formula; symmetry; case; method; remark; result
molybdenum atom in place of aluminum at the Σ5 [001](310) symmetric tilt grain boundary in L12 Al3Sc; -; 1 solute atom per 1.06 nm²; GGA-PBEsol; not checked against measurements; Rice-Wang change in work of separation per solute atom, solute at its most stable site on either fracture surface (negative if embrittling) 0.97 eV
CH3CH2C on Al-terminated ZrAl3(110) with the ZrAl₃-type (D0₂₃) structure; -; -; rev-vdW-DF2; this method missed its lab check; formation energy referenced to gas-phase CH4 and H2 2.48 eV
transformation of NH2OH plus Si2H6 into SiH2(ONH2)(SiH3) plus H2 under aqueous conditions; -; 1 molar in pure water, molecules treated as undissociated, explicit solvent omitted; ωB97M-V/C-PCM//B3LYP-D4; checked against only a few measurements; Gibbs free energy of reaction at 25 °C -44.3 kJ mol⁻¹
amorphous InGaZnO4 with 6.9 OH/nm²; -; "band of the Al-O stretch of OH bonded to Al and Zn (mixed with the Al-O stretch of OH bonded to Al and In; one mode per cell) at the reacting site after the step O-AlCl2* + H2O → O-AlCl(OH)* + HCl (earlier: AlCl3 monomer binds at O-H and loses Cl as HCl), in-plane cell area of 1.2 nm²"; rev-vdW-DF2; "such values missed their lab check in r2SCAN+rVV10; one small patch, and a learned potential made the glass; the product may have lower forms"; harmonic wavenumber 652 cm⁻¹
quartz (SiO2); P3221, trigonal; Mg_Si-Na_i complex, charge 0, spin 1/2, about C1 symmetry, nucleus: Si with 4 O at 1.60 to 1.62 Å, 3.47 Å from the atom with the most spin; DD-PBE0 on HSE06 geometries; the isotropic part lacks core polarization; "²⁹Si isotropic hyperfine coupling constant 17.5 MHz; anisotropic ²⁹Si hyperfine constant b (A∥ = a + 2b) -0.99 MHz"
wurtzite GaN; P63mc; Be on Ga's site next to a vacancy of Ga, net spin 2 μB at charge -2 and 1 μB at charge -3; HISS; "the pair isn't bound at some charges; such barriers missed their lab check, and real ones can be far lower"; "classical barrier for electron capture at charge state -2 (configuration-coordinate diagram) 0.17 eV; electron capture barrier from Marcus theory (initial charge state -2) 0.19 eV; Marcus barrier for hole capture in charge state -3 1.22 eV"
bare WC(0001), ending in W; -; ordered monolayer of the thiol C8H18S (R-SH → RS* + ½ H2, R = octyl), molecules packed at 3.9 per nm², 2 to a cell; optB88-vdW on rev-vdW-DF2 geometries; not checked against measurements; ΔE_rxn per molecule (vs uncoated surface + gas, negative if favourable) -3.33 eV
α-phase PdCl2(110); -; reaction Pd(OCH3)* + Cl* → Pd vacancy + PdCl(OCH3)(g) at a top Pd atom (originally bonded to 4 Cl), surface area of 1.55 nm² per cell; RPBE//r2SCAN+rVV10; not checked against measurements; energy change on desorption of the etch product 2.07 eV
antipolar orthorhombic (Pbca) Hf0.5Zr0.5O2 with Y on 12.5% of the cation sites and compensating vacancies on 3.12% of the O sites; -; clamped to the polar phase's (111) plane at -2% biaxial strain, in its own lowest orientation, one quasi-random Hf14Zr14Y4O62 cell; HSE06 on r2SCAN+rVV10 geometries; not checked against measurements; "shift of the highest occupied level from its position in the polar Pca2_1 film, using anion alignment -0.07 eV; ΔEC relative to the polar Pca21 film (aligned at the anions) 0.03 eV"
amorphous In-Zn-O with In:Zn = 1:3; -; Zn atom (bonded to 4 O at 1.92 to 2.07 Å), defect-free quenched configuration #6; HSE06 on r2SCAN geometries; "such values missed their lab check; a learned potential made the glass"; C_Q (e²qQ/h) of ⁶⁷Zn -23.9 MHz
hexagonal SiC; P63mc, hexagonal; P substituting for Si at the C-core vacancy-type Frank partial dislocation, polytype 4H, Burgers vector b = 1/4[0001], line sense ⟨11-20⟩, fault lying in (0001), best core structure located, defects 12.3 Å apart along the core; HSE06 on r2SCAN geometries; not checked against measurements; "lowest-formation-energy charge state in the dislocation core, EF at midgap 1 e; lowest-formation-energy charge state in the bulk crystal, EF at midgap 1 e"
Sn atom inserted into amorphous Ta3N5; -; midgap Fermi level; r2SCAN+rVV10 on r2SCAN geometries; "not checked against measurements; a learned potential made the glass"; stable charge state q 4 e
elementary step HF* → F* + H* on the Si-terminated NbSi2(10-12) surface bearing 16.3 pre-adsorbed F per nm²; -; in-plane cell area 1.53 nm²; optB88-vdW//rev-vdW-DF2; "the same calculation in rev-vdW-DF2 missed its lab check on clean surfaces' barriers; the surface itself rearranges; the layer has a lower arrangement that the search missed; the barrier may be too high, as the path starts above the reactants' lowest state; the layer rearranges into a higher form than its reference, and a lower one may exist; may include a further rebuilding of the surface"; activation barrier relative to the adsorbed reactant 1.31 eV
clean InAs(110) slab; -; "surface As atom (bonded to H and 3 In; 0.4 Å below the adsorbate-free surface's top heavy atom) beside the adsorbed product of the step H2 → H* + H* (H2 dissociates at a bond to H), 0.64 nm⁻² coverage"; r2SCAN ΔSCF on r2SCAN+rVV10 geometries; "its lab check passed, but had no case like this; its calibration, in a metal, may not carry over; the product may have lower forms"; EB(As 3d5/2) (adsorbate-free surface E_vac = 0, calibrated to one experimental line) 46.01 eV
monoclinic ZrO2(-111) fluorinated to 18.0 F nm⁻²; -; etch step HBr(g) → Br (on 1 Zr) + H (on 1 O), with the surface's Zr-F and Zr-F formed, and O-Zr and Zr-F parted (HBr splitting its H-Br bond, starting over Zr and O), simulation cell of 1.33 nm²; r2SCAN+rVV10; the surface is metastable, as it has a lower form; "computed electronic band gap of the thin slab prior to the step, with surface states included 4.71 eV; computed thin-slab energy gap with the products still on the surface, taking surface states into account 3.06 eV"
short-circuited Ir(111)/Hf0.5Zr0.5O2(111)/Ir(111) capacitor with the film in the ferroelectric Pca2_1 phase; -; 6 cation planes thick, ordered alloy, fcc Ir strained to fit the film, abrupt single-domain model, polarization counted from cubic fluorite, polarized from bottom to top, with one O vacancy just above cation plane 1 from the bottom (by its place in the cubic fluorite), on a site that is threefold in the bulk, one per 45 Å², neutral cell; RPBE on r2SCAN+rVV10 geometries; "not checked against measurements; includes a local reversal of the film's polarization"; vacancy creation energy referred to O2 at 0 K, with no correction 3.77 eV
zircon-type HfSiO4; -; La_Hf-Ti_Hf complex, defect charge of -1; r²SCAN; such values missed their lab check; "initial-state shift in O 1s core-electron binding energy (ΔCEBE) from its perfect-crystal value, for a single atom 3.4 Å from the defect center -0.91 eV; initial-state O 1s core-level binding-energy shift relative to the perfect crystal, averaged over 2 atoms 3.6 Å from the defect center -0.55 eV; initial-state shift in O 1s core-electron binding energy (ΔCEBE) from its perfect-crystal value, for a single atom 3.8 Å from the defect center -0.12 eV; initial-state shift in O 1s core-electron binding energy (ΔCEBE) from its perfect-crystal value, for a single atom 4.1 Å from the defect center -0.75 eV"
aqueous oxidation of the Si-H bond of SiH(GeH3)2-H (a SiGe cluster model) by H2O2 with F⁻; -; stepwise oxidation by 1 molar preassociated etchant with 3 added explicit waters; PBE0-D3(BJ)/SMD//B3LYP-D4; this method missed its lab check; "maximum Gibbs energy rise from the reactants or any minimum to a later transition state at 25 °C 113.2 kJ mol⁻¹; log10 of the per-bond transition state theory rate in s⁻¹ at 25 °C with 1 M preformed etchant complex -7.0"
ClF3 on the hydroxylated (111) surface of cubic bixbyite In2O3, 3.4 bridging OH nm⁻²; -; adsorbed without dissociation, 0.56/nm²; RPBE-D3//r2SCAN+rVV10; "not checked against measurements; partly dissociated, with a bond stretched by over 18%; at best metastable, as a reacted form is lower in r2SCAN+rVV10"; adsorption energy (negative if bound) -1.44 eV
a-InGaZnO (In:Ga:Zn = 2:1:3); -; "O atom (bonded to 1 In and 3 Zn; 3.65 Å from the defect) at interstitial H (charge -1; as H on metal; nearest metals Zn at 1.7 Å, In at 1.8 Å, Zn at 2.7 Å, Zn at 2.8 Å and Zn at 3.0 Å)"; HSE06 on r2SCAN geometries; "such values missed their lab check; a learned potential made the glass; usually not the lowest form at this charge; includes a lasting rearrangement of the glass"; ¹⁷O quadrupolar coupling constant C_Q 1.69 MHz
Nb_6 on hydroxylated m-HfO2(-111) (2.3 terminal and 2.3 bridging OH groups per nm²); -; lowest-lying isomer found, unreacted with the support; rev-vdW-DF2; "the same calculation in r2SCAN+rVV10 missed its lab check; rests on an intact structure that is metastable against reacting with the surface"; "energy gain per atom on clustering of isolated adatoms (positive if clustering is favourable) 2.30 eV; dissociation energy for loss of one atom as an isolated adatom 2.67 eV; formation energy per atom relative to the bulk metal 2.06 eV; energy to split into supported clusters of 4 and 2 atoms 3.05 eV; energy to split into supported clusters of 3 and 3 atoms 3.84 eV"
alpha-Ga2O3; -; Mg_i defect, q = +2, defect density 1×10²⁰ cm⁻³, without phonon-carrier scattering, orientational average; HSE06 (partly with r2SCAN force constants) + T-matrix and Boltzmann transport; "the same calculation in r2SCAN missed its lab check on dopants that give free carriers; the defect's scattering is probably a little low"; lattice thermal conductivity at 300 K with defect scattering from force-constant changes only (defect mass neglected) 12.1 W/m-K
amorphous In-Ga oxide (In:Ga = 1:5); -; "O atom (bonded to 1 In and 2 Ga; 2.86 Å from the defect) at an O vacancy (charge 0; the missing O was bonded to 3 Ga; nearest metals Ga at 1.9 Å, Ga at 2.2 Å, Ga at 2.4 Å, Ga at 2.6 Å and Ga at 3.9 Å)"; HSE06 on r2SCAN geometries; "such values missed their lab check; a learned potential made the glass; the sign means little, as η is near 1"; ¹⁷O quadrupolar coupling constant C_Q 5.98 MHz
bare Mo(110); -; "Si atom (in BrSi; bonded to Br, and to 4 Mo of the surface) of reacted SiBr4 (split into BrSi (on Mo) and 3 × Br (on Mo)), coverage 0.89 per nm²"; r2SCAN ΔSCF on r2SCAN+rVV10 geometries; "not checked against measurements; other products may be lower"; "EB(Si 2p3/2) + Φ(adsorbate-free surface) − EB(Si 2p3/2 of Si bonded to 4 Br in gas-phase SiBr4) -5.99 eV; initial-state Si 2p3/2 binding energy shift (vs. Si bound to 4 Br in gaseous SiBr4, work function of the adsorbate-free surface added) -2.94 eV; final-state (FS) term of the Si 2p3/2 CLS (ref. Si bound to 4 Br in SiBr4 gas, adsorbate-free surface WF added) -3.05 eV"
O vacancy near the interface of a-Al2O3 on ML MoS2; -; distance to interface 1 = 2.1 Å, in a-Al2O3, Al coordination number 3; HSE06+D3(BJ); "one site in one model; a metastable level; not converged with the cell's size; this method missed its lab check"; "Fermi level at the +1/0 charge-state crossover, relative to the monolayer MoS2 VBM 1.66 eV; adiabatic (+1/0) trap level below the monolayer MoS2 conduction band 0.46 eV; (+1/0) charge transition level above the a-Al2O3 VBM 2.29 eV; EC − Et (+1/0, a-Al2O3) 3.14 eV"
CH3CH2CHCH2* dissociation to CH3CHCHCH2* + H* at the (100) surface of iridium; -; -; rev-vdW-DF2; -; "breaking C-H bond distance at the TS 1.45 angstrom; magnitude of the TS imaginary frequency with the slab atoms held fixed 746 cm⁻¹; q_ads(TS), net Bader charge -0.05 e; ZPE correction to the forward barrier -0.12 eV"
cubic Y2O3; -; Ca_Y-Ca_Y complex, charge -1, spin 1/2, on the Y site with 6 O at a mean 2.28 Å and the Y site with 6 O at a mean 2.28 Å, about C1 symmetry, nucleus: Y with 6 O at 2.25 to 2.29 Å, 2.29 Å from the atom with the most spin; r2SCAN on HSE06 geometries; this charge is never the stable one; net unpaired spin inside the atomic Voronoi polyhedron -0.012 electrons
gaseous BCl2(NEt2); -; name: dichloro(diethylamino)borane; G0W0@ωB97X-D3(BJ)//ωB97X-D3(BJ); not checked against measurements; "IE of occupied level 16, numbered from the top with degenerate levels merged 20.4 eV; IE of occupied level 17, numbered from the top with degenerate levels merged 21.2 eV; IE of occupied level 18, numbered from the top with degenerate levels merged 23.6 eV; IE of occupied level 19, numbered from the top with degenerate levels merged 24.7 eV; IE of occupied level 20, numbered from the top with degenerate levels merged 25.0 eV; IE of occupied level 21, numbered from the top with degenerate levels merged 25.7 eV"
a-InGaZnO (In:Ga:Zn = 2:3:1); -; In atom (bonded to 6 O at 2.07 to 2.36 Å) (the higher in coupling of 2 such), defect-free quenched configuration #6; r²SCAN; "such values missed their lab check, which had only other elements; a learned potential made the glass; the sign means little, as η is near 1"; "QCC C_Q for In-115 -233 MHz; quadrupolar asymmetry parameter ηQ 0.91"
a-InGaZnO (In:Ga:Zn = 2:1:2); -; O atom (bonded to 1 In, 1 Ga and 1 Zn at 1.88 to 2.03 Å), defect-free quenched configuration #6; r²SCAN; "such values missed their lab check; a learned potential made the glass"; "¹⁷O quadrupolar coupling constant C_Q 6.26 MHz; quadrupolar asymmetry parameter ηQ 0.47"
the gas-phase reaction GaH2(CF3) → GaH + CHF3; -; -; ωB97M-V//PBE0-D3(BJ); not checked against measurements; "reaction Gibbs free energy at 298 K and 1 bar -6 kJ mol⁻¹; reaction Gibbs free energy at 500 K and 1 bar -32 kJ mol⁻¹"
B4 ZnO; -; Al_Zn-Mg_Zn complex, charge +1, Cs symmetry, local vibrational mode: the 3rd highest of 9; PBEsol at r2SCAN's lattice; its lab check passed, but had no case like this; harmonic wavenumber 661 cm⁻¹